DFT results

Within HSE12+SOC, a neutral Nb-on-Sc antisite defect (Nb(Sc)) in tetragonal Nb2ScSi2 [P4/mbm] (30-atom supercell) (remark: doubtful) is found to have a N(E) within ~0.4 eV of E_F of 0.258 states/eV per atom. Within HSE, the (010) monoclinic ZrO2 surface [C2/m] (slab thickness = 10.4 Å) is found to have a calculated band-gap energy of 4.9 eV. In experiments on bulk ZrO2 (phase not stated), the band gap is 6.0 eV (298 K). the (100) monoclinic AuKBr3 surface [C2/m] (slab thickness = 5.4 Å) was studied in GGA-PBEsol, where its ionization energy equals 5.3 eV. Within PBEsol+DMFT, Pt substituting for Ir (Pt(Ir)) in rhombohedral Ir3MnLa2 [R-3m] (site fraction 1/12) is found to have a largest screened d-shell local moment in the paramagnetic phase of 3.431 μ_B and a maximum instantaneous local moment of a d shell of 3.629 μ_B. Within HSE, the (11-20) surface of Mg2PbS3 [P-3m1] (3.8 Å film) is found to have a mean nearest-neighbour distance of 2.449 Å, a slab thickness between the outermost nuclei of 2.057 Å and a minimum atomic pair distance r_min of 2.407 Å. Within GGA-PBEsol, monoclinic Au2CuTe4 [C2/m] is found to have a minimum atomic pair distance r_min of 2.675 Å. The neutral H vacancy (V(H)) in cubic CrNaK2H6 [Fm-3m] (30-atom supercell) was studied in PBEsol+DMFT, where its largest screened d-shell local moment in the paramagnetic phase equals 3.950 μ_B and its maximum instantaneous local moment of a d shell equals 4.056 μ_B. Within HSE, monoclinic AsTe2 [C2/m] (remark: doubtful: it includes the strain energy of another functional's geometry) is found to have a formation energy from the elements of 0.0 eV atom⁻¹. W substituting for vanadium (W(V)) (site 1 of 5) in monoclinic RuV11 [C2/m] (site fraction 1/22) was studied in OFR2 (remark: doubtful: it includes the strain energy of another functional's geometry), where its ΔE_sub equals -0.1 eV. A 2D sheet of PdTiZr2Te8 was studied in r2SCAN+D3(BJ), where its vacuum work function equals 4.8 eV. Within BEEF-vdW, the (001) monoclinic Pt4Co2Fe3 surface [C2/m] (slab thickness = 15.0 Å) is found to have a net magnetic moment μ of 1.6 Bohr magnetons per atom. The (11-20) surface of Y4SeS2 [R-3m] (9.6 Å film) was studied in BEEF-vdW, where its N(E) within ~0.2 eV of E_F equals 0.817 states/eV per atom. the (10-10) trigonal HfMnSb2 surface [P-3m1] (slab thickness = 10.3 Å) was studied in GGA-PBEsol, where its N(E) within ~0.2 eV of E_F equals 0.651 states/eV per atom, its degree of spin polarisation around E_F equals 6.53 % and its maximum atom-resolved spin moment equals 3.534 μ_B. Within PET-OMat-S (machine-learned potential), hexagonal RhV3Nb2 [P63/mmc] is found to have a bulk modulus B_0 of 186 GPa. Within PBE0-1/3, rhombohedral ordered Hf0.25Zr0.75Se2 [R-3m] is found to have a calculated band-gap energy of 2.1 eV. Within LDA, As substituting for N (3-fold site) in W2N3 [P63/mmc] (1 in 24) is found to have a N(E) within ~0.4 eV of E_F of 0.355 states/eV per atom. the (11-20) hexagonal HgCaO2 surface [P63/mmc] (slab thickness = 8.9 Å) was studied in r²SCAN, where its calculated smallest direct gap equals 2.563 eV. Within SevenNet-0 (machine-learned potential), tetragonal Ni3Ti5 [P4/mmm] (remark: without LO-TO splitting) is found to have a top zone-centre optical mode of 252 cm-1. Within r2SCAN+D3(BJ), Ti substituting for Ta (site 1 of 2) in 1T'-TaTe2 [C2/m] (1 in 9) is found to have an a-axis length of 14.79 Å, a length of lattice vector b of 3.667 Å, a c of 9.423 Å, a ⟨d_NN⟩ (dopant site, 6-fold coordination) of 2.808 Å and a ΔV/V (per-atom volumes) of 0.223 %. Ca2MgSbBi [Cmc21] was studied in optB88-vdW, where its hole eff. mass (directional harmonic avg.) equals 0.185 m0. The neutral W vacancy (V(W)) (site 3 of 3) in trigonal W3TaS5Se3 [P3m1] (36-atom supercell) was studied in rVV10, where its N(E) within ~0.4 eV of E_F equals 0.374 states/eV per atom. Within HSE, tetragonal Sn2Co4YGe4 [I-42m] (remark: doubtful: it includes the strain energy of another functional's geometry) is found to have a formation energy from the elements of -0.2 eV atom⁻¹. A neutral Sn vacancy in Mg2Au4Sn [C2/m] (42-atom cell, from the pure elements) was studied in GGA-PBEsol (remark: doubtful), where its ΔE_f equals 0.6 eV. Within HSE03, rhombohedral SnZnRh4Sc2 [R-3m] is found to have a N(E) within ~0.4 eV of E_F of 0.217 states/eV per atom. Ge substituting for O (4-fold site) in perovskite YTiO3 [Pnma] (1 in 24) was studied in r2SCANh, where its calculated occupied-unoccupied gap equals 0.925 eV, its total spin magnetic moment of the cell equals 6 μ_B and its maximum atom-resolved spin moment equals 0.708 μ_B. As substituting for Si (As(Si)) in tetragonal RhTi2Si2 [P4/mbm] (site fraction 1/12) was studied in r2SCAN+SOC, where its N(E) within ~0.4 eV of E_F equals 0.502 states/eV per atom. The (110) surface of Ir3Ni [P4/mmm] (7.6 Å film) was studied in GGA-PBEsol, where its N(E) within ~0.2 eV of E_F equals 1.563 states/eV per atom. Within SevenNet-l3i5 (machine-learned potential), Sn substituting for C (Sn(C)) in tetragonal Ge6Si3C [I-4m2] (site fraction 1/5) is found to have a ΔE_sub of -2.3 eV. Within r2SCAN+rVV10, a neutral Li-on-In antisite defect (Li(In)) in orthorhombic InLiS2 (32-atom supercell) is found to have a total spin magnetic moment of the cell of 2 μ_B and a maximum atom-resolved spin moment of 0.391 μ_B. the (001) orthorhombic InCa3N3 surface [Cmcm] (slab thickness = 10.0 Å) was studied in r²SCAN, where its ionization energy equals 3.6 eV. Within optPBE-vdW, hexagonal ZnPtBa [P63/mmc] is found to have a N(E) within ~0.2 eV of E_F of 0.442 states/eV per atom. the (100) tetragonal Pt7V surface [I4/mmm] (slab thickness = 9.7 Å) was studied in r²SCAN, where its mean nearest-neighbour distance equals 2.669 Å, its slab thickness between the outermost nuclei equals 7.714 Å and its minimum atomic pair distance r_min equals 2.566 Å.